First-principles data

1. LuNiSn (Pnma, no. 62), geometry optimized at the r²SCAN level, axis convention b < a < c: LAK + Boltzmann transport with a constant relaxation time (remark: the same calculation in r2SCAN missed its lab check on Hall coefficients for a constant mean free path) ordinary RH (B ∥ a, B → 0, 295 K) 6.64 ×10⁻¹⁰ m³/C, ordinary Hall coefficient for B ∥ b and ωcτ ≪ 1 at 295 K (RH < 0 for electrons) -0.017 ×10⁻¹⁰ m³/C, ordinary weak-field Hall coefficient at 295 K with the field along the c axis (negative for electron-like carriers) 3.04 ×10⁻¹⁰ m³/C, low-field ordinary Hall constant at 295 K, averaged over field directions (positive if hole-like) 3.22 ×10⁻¹⁰ m³/C
2. Hf₃Cu₄Si₂ (P-62m, no. 189), r2SCAN lattice parameters and atomic positions: HSE06 + Boltzmann transport with a constant relaxation time (remark: the same calculation in r2SCAN missed its lab check on Hall coefficients for a constant mean free path; the mean Hall coefficient's sign depends on the scattering that is assumed) ordinary RH (B ∥ a, B → 0, 295 K) -1.64 ×10⁻¹⁰ m³/C, ordinary weak-field Hall coefficient at 295 K with the field along the c axis (negative for electron-like carriers) 4.61 ×10⁻¹⁰ m³/C, low-field ordinary Hall constant at 295 K, averaged over field directions (positive if hole-like) 0.444 ×10⁻¹⁰ m³/C